Calculated properties

[GGA-PBEsol] TaMoPt6 (space group P-6m2): elastic stiffness constant C33 = 471.8 GPa, elastic stiffness constant C44 = 87.00 GPa, Poisson's ratio (Voigt–Reuss–Hill average) = 0.329, aggregate compressional wave velocity VP = 4.750 km s⁻¹, isotropic aggregate VS = 2.396 km s⁻¹, elastic-constant Debye temperature TD = 322.9 K
[HSE06+D3(BJ)] Y3BiSe4F4 (space group P3m1): elastic stiffness constant C33 = 100.1 GPa, elastic stiffness constant C44 = 41.62 GPa, highest Γ-point phonon frequency of the simulation cell = 380.1 cm-1, mixing enthalpy with respect to P3m1 BiSeF and P3m1 YSeF = -6.612 meV atom⁻¹, Poisson's ratio (Voigt–Reuss–Hill average) = 0.272, aggregate compressional wave velocity VP = 4.617 km s⁻¹
[PBE0-1/3] ordered ZnS0.8Te0.2 (space group I-4m2): elastic stiffness constant C33 = 94.76 GPa, elastic stiffness constant C44 = 43.11 GPa, Poisson's ratio (Voigt–Reuss–Hill average) = 0.301, aggregate compressional wave velocity VP = 5.025 km s⁻¹, isotropic aggregate VS = 2.680 km s⁻¹, elastic-constant Debye temperature TD = 320.8 K
[GGA-PBEsol] Ga2AlAsBi2 (space group P3m1): elastic stiffness constant C33 = 91.74 GPa, elastic stiffness constant C44 = 22.18 GPa, Poisson's ratio (Voigt–Reuss–Hill average) = 0.289, aggregate compressional wave velocity VP = 3.527 km s⁻¹, isotropic aggregate VS = 1.920 km s⁻¹, elastic-constant Debye temperature TD = 208.2 K